DFT results

compound & case & functional & remark & D_0 [eV] \\
\hline
the gas-phase dissociation RuCl(CO)4 → Ru(CO)4 + Cl & - & B2GP-PLYP-D3(BJ)//ωB97X-D3(BJ) & not checked against measurements & 2.60 \\
the gas-phase dissociation LaCl → La + Cl & - & PBE0-D3(BJ)//ωB97X-D3(BJ) & not checked against measurements; includes a large, rough spin-orbit shift; a ground state's spin is unsure; an atom's spin-orbit lowering may be too small & 5.08 \\
gas-phase dissociation Et2S → CH3CH2SCH2 + CH3 & parent molecule: diethyl sulfide & PBE0-D3(BJ)//ωB97X-D3(BJ) & not checked against measurements & 3.35 \\
the gas-phase dissociation SiH2(SMe) → SiH2 + SMe & - & ωB97M-V//ωB97X-D3(BJ) & not checked against measurements & 2.60 \\
the gas-phase dissociation n-C6H14 → nBu + C2H5 & parent molecule: hexane & r²SCAN-D4//ωB97X-D3(BJ) & not checked against measurements & 3.31 \\
gas-phase dissociation SiF(OEt) → Si(OEt) + F & - & PBE0-D3(BJ)//ωB97X-D3(BJ) & not checked against measurements & 6.29 \\
gas-phase dissociation Ta(CH2Ph)Cl4 → TaCl4 + CH2Ph & - & ωB97M-V//ωB97X-D3(BJ) & not checked against measurements & 1.98 \\
gas-phase dissociation SnMeBr3 → SnMeBr2 + Br & - & CCSD(T)//ωB97X-D3(BJ) & not checked against measurements & 3.21 \\
the gas-phase dissociation (SiMeCl2)2 → CH3SiClSiCl2CH3 + Cl & parent molecule: 1,1,2,2-tetrachloro-1,2-dimethyldisilane & CCSD(T)//ωB97X-D3(BJ) & not checked against measurements & 4.72 \\
gas-phase dissociation SeH(tBu) → Se(tBu) + H & - & r²SCAN-D4//ωB97X-D3(BJ) & not checked against measurements & 3.18 \\
gas-phase dissociation GaH3(SMe2) → GaH2(SMe2) + H & - & B2GP-PLYP-D3(BJ)//ωB97X-D3(BJ) & not checked against measurements & 3.43 \\
reaction AsFBr(g) → AsBr(g) + F(g) & - & ωB97M-V//ωB97X-D3(BJ) & not checked against measurements & 4.33 \\
unimolecular decomposition of CHF=CF to C$_2$F$_2$ + H in the gas phase & parent molecule: 1,2-difluorovinyl radical & CCSD(T)//ωB97X-D3(BJ) & not checked against measurements & 2.69 \\
gas-phase dissociation SiCl2(NMe2) → SiCl2 + NMe2 & - & r²SCAN-D4//ωB97X-D3(BJ) & not checked against measurements & 2.33 \\
gas-phase dissociation tBuOH → (CH3)2COH + CH3 & parent molecule: tert-butanol & B2GP-PLYP-D3(BJ)//ωB97X-D3(BJ) & not checked against measurements & 3.50 \\
the gas-phase dissociation Si(O)HBr → Si(O)H + Br & - & PBE0-D3(BJ)//ωB97X-D3(BJ) & not checked against measurements & 3.72 \\
gas-phase dissociation GaMe(iPr) → GaMe + iPr & - & PBE0-D3(BJ)//ωB97X-D3(BJ) & not checked against measurements & 1.02 \\
gas-phase dissociation InMe(NMe2) → In(NMe2) + CH3 & - & B2GP-PLYP-D3(BJ)//ωB97X-D3(BJ) & not checked against measurements & 0.67 \\
gas-phase dissociation HfCpMe → HfCp + CH3 & - & ωB97M-V//ωB97X-D3(BJ) & not checked against measurements; spin-contaminated & 3.14 \\
removal of OH from gaseous GeH(OH) to leave GeH & - & ωB97M-V//ωB97X-D3(BJ) & not checked against measurements & 4.24 \\
reaction TaCl$_3$Br$_2$(g) → TaCl$_3$Br(g) + Br(g) & - & PBE0-D3(BJ)//ωB97X-D3(BJ) & not checked against measurements & 2.95 \\
removal of CO from gaseous Ru(CO)(N$_2$) to leave Ru(N$_2$) & - & B2GP-PLYP-D3(BJ)//ωB97X-D3(BJ) & not checked against measurements & 2.36 \\
reaction ZnH(OH)(g) → Zn(OH)(g) + H(g) & - & PBE0-D3(BJ)//ωB97X-D3(BJ) & not checked against measurements & 3.32 \\
gas-phase dissociation GaCl3(py) → GaCl3 + pyridine & py: pyridine & ωB97M-V//ωB97X-D3(BJ) & not checked against measurements & 1.47 \\
reaction InCl$_2$(OSiH$_3$)(g) → InCl(OSiH$_3$)(g) + Cl(g) & - & r²SCAN-D4//ωB97X-D3(BJ) & not checked against measurements & 3.60 \\
gas-phase dissociation Cu(nacnac)(CO) → Cu(CO) + nacnac & nacnac: N,N'-dimethyl-2,4-pentanediiminato & ωB97M-V//ωB97X-D3(BJ) & not checked against measurements & 4.39 \\
gas-phase dissociation BuPO3H2 → nBu + PO(OH)2 & parent molecule: butylphosphonic acid & r²SCAN-D4//ωB97X-D3(BJ) & not checked against measurements & 3.52 \\
gas-phase dissociation Si(OMe)2(OEt) → Si(OMe)2 + OEt & - & r²SCAN-D4//ωB97X-D3(BJ) & not checked against measurements; a structure keeps a stray imaginary mode & 2.86 \\
gas-phase dissociation CF3CF=CHF → CHF=CF + CF3 & parent molecule: (Z)-1,2,3,3,3-pentafluoropropene & r²SCAN-D4//ωB97X-D3(BJ) & not checked against measurements & 4.35 \\
gas-phase dissociation Sn(CH2SiMe3)Cl3 → SnCl3 + CH2SiMe3 & - & B2GP-PLYP-D3(BJ)//ωB97X-D3(BJ) & not checked against measurements & 3.04 \\
reaction GaClI$_2$(g) → GaClI(g) + I(g) & - & CCSD(T)//ωB97X-D3(BJ) & not checked against measurements & 2.83 \\
gas-phase dissociation Ga(allyl)3 → Ga(allyl)2 + allyl & - & ωB97M-V//ωB97X-D3(BJ) & not checked against measurements & 2.45 \\